AuIn3O6 [P-1] by HSE06 → calculated direct gap Eg^dir 2.94 eV, calculated band gap with SOC 2.57 eV, calculated lowest direct energy gap with spin–orbit effects 2.93 eV
Na3Fe(BO3)(PO4) [P21/m] by r2SCAN+U → mean Bader basin volume V_Bader of Na 8.6 Å³, mean Bader basin volume V_Bader of Fe 7.9 Å³, mean Bader basin volume V_Bader of B 1.8 Å³, mean Bader basin volume V_Bader of P 2.8 Å³, mean Bader basin volume V_Bader of O 16.2 Å³
Sc6PtSb2 [P-62m] by r2SCAN → elastic stiffness C11 143 GPa, elastic stiffness C12 56.0 GPa, elastic stiffness C13 59.3 GPa, elastic stiffness C33 112 GPa, elastic stiffness C44 54.6 GPa
calcium gallium germanide (Ca3Ga4Ge2) [C2/m] by r2SCAN → density of states at the Fermi energy 0.24 per eV per atom
intermetallic Nb2RuPt [P4/mmm] by r2SCAN → shear modulus μ 93.5 GPa, modulus of elasticity in tension 249 GPa, negative ratio of transverse to axial strain 0.33, density 12.6 g cm⁻³, modulus of hydrostatic compression 247 GPa, universal anisotropy factor AU 1.1
LiBi2Cl7 [P-1] by r2SCAN+rVV10 shifted to the HSE06 gap → direct absorption edge (α = 1 μm⁻¹) 4.47 eV, calculated offset of the absorption onset above the band gap 0.34 eV, direct absorption edge (α = 10 μm⁻¹) 4.60 eV, α at 589 nm (direct transitions only) 0.00 per μm, limiting efficiency of a 0.5-micrometre-thick solar cell based on the direct absorption spectrum 0.0 %
nickel germanide (Ni5Ge) [Cmme] by r2SCAN → formation energy from the elements -0.12 eV atom⁻¹
FeF3 [Pm-3m] by GW (G0W0@r2SCAN) → calculated direct gap Eg^dir 5.91 eV, calculated band gap with SOC 5.88 eV, quasi-particle pole strength at the valence band top 0.73, quasiparticle weight at the conduction band minimum 0.66